Task: estimate the MACE-MPA-0 (machine-learned potential) result for Mn₅Co₂ [#15].
Answer: formation enthalpy -0.05 eV per atom

Task: estimate the r2SCAN+SOC result for TiSn₂S₂Se₄ [#12] (remark: doubtful: it includes the strain energy of another functional's geometry).
Answer: formation enthalpy -0.69 eV per atom

Task: estimate the PBEsol result for Sr₂Mo₃WS₁₂ [#5].
Answer: formation enthalpy -0.84 eV per atom

Q: What does SCAN give for LiSr₄Ta₃O₁₂ [#229] (remark: doubtful: it includes the strain energy of another functional's geometry)?
A: The formation enthalpy is -3.23 eV per atom.

Task: estimate the r2SCAN+D3(BJ) result for SnGeO₄ [#12].
Answer: formation enthalpy -1.75 eV per atom

Task: estimate the r2SCAN result for Zn₃SeTe₂ [#186].
Answer: formation enthalpy -0.63 eV per atom

Task: estimate the r2SCAN+D3(BJ) result for an atomically thin sheet of TaVMo₂O₁₁ [#160] (1L nanosheet).
Answer: formation enthalpy -2.32 eV per atom

Task: estimate the r2SCAN+rVV10 result for Co₂Pt₂Ni₅ [#12] (remark: doubtful: it includes the strain energy of another functional's geometry).
Answer: formation enthalpy -0.06 eV per atom

Task: estimate the PET-OMAD-S (machine-learned potential) result for InGa₄AlN₃As₃ [#143].
Answer: formation enthalpy -0.22 eV per atom

Q: What does SevenNet-l3i5 (machine-learned potential) give for Cs₂Al₂P₂S [#12]?
A: The formation enthalpy is -0.80 eV per atom.

Q: What does PET-OMAD-S (machine-learned potential) give for Ta₂W₃ [#123]?
A: The formation enthalpy is -0.07 eV per atom.

Q: What does r2SCAN give for MgBiS₂Br [#12]?
A: The formation enthalpy is -1.14 eV per atom.

Q: What does r2SCAN+D4 give for ZnSiSb₂ [#122]?
A: The formation enthalpy is -0.01 eV per atom.

Q: What does r2SCAN+D3(BJ)-ATM give for SrLaCuTe₃ [#11]?
A: The formation enthalpy is -1.45 eV per atom.

Task: estimate the r2SCAN+SOC result for RaCd₂P₂ [#164] (remark: doubtful: it includes the strain energy of another functional's geometry).
Answer: formation enthalpy -0.68 eV per atom

Q: What does PBEsol give for Ba₆MgPbO₂ [#225]?
A: The formation enthalpy is -1.23 eV per atom.